When YHf2N3 [P-3m1] is calculated with r2SCAN meta-GGA, the elongation of the Wulff shape is 1, the flatness of the Wulff polyhedron is 1.01, the surface area fraction of the dominant form on the equilibrium crystal shape is 94 %, the Wulff-shape surface energy Σγ_hkl A_hkl/ΣA_hkl is 1.557 J/m2, the energy of formation for a particle 5 nanometres in size is -1.766 eV/atom and the Wulff crystal sphericity is 0.82.
When Hf₇O₁₆Zr [I4̄m2] is calculated with r2SCAN meta-GGA, the elongation of the Wulff shape is 1, the flatness of the Wulff polyhedron is 1.145, the surface area fraction of the dominant form on the equilibrium crystal shape is 72 %, the Wulff-shape surface energy Σγ_hkl A_hkl/ΣA_hkl is 1.42 J/m2, the energy of formation for a particle 5 nanometres in size is -3.619 eV/atom and the Wulff crystal sphericity is 0.91.
When LiMgN [Pnma] is calculated with r2SCAN meta-GGA, the elongation of the Wulff shape is 1.09, the flatness of the Wulff polyhedron is 1.04, the surface area fraction of the dominant form on the equilibrium crystal shape is 50 %, the Wulff-shape surface energy Σγ_hkl A_hkl/ΣA_hkl is 0.99 J/m2, the energy of formation for a particle 5 nanometres in size is -0.688 eV/atom and the Wulff crystal sphericity is 0.863.
When AcGa₂Ir₂ [P4/nmm] is calculated with r2SCAN meta-GGA, the elongation of the Wulff shape is 1.01, the flatness of the Wulff polyhedron is 1, the surface area fraction of the dominant form on the equilibrium crystal shape is 44 %, the Wulff-shape surface energy Σγ_hkl A_hkl/ΣA_hkl is 1.34 J/m2, the energy of formation for a particle 5 nanometres in size is -0.579 eV/atom and the Wulff crystal sphericity is 0.95.